Calculated properties

Within HSE06 hybrid DFT, Ga3InZn14O20 [Cmc2_1, No. 36] is found to have a computed VBM–CBM gap of 2.19 eV.
Ba2AlB4O9Cl [P42nm] was studied in HSE06 hybrid DFT, where its computed VBM–CBM gap equals 5.62 eV.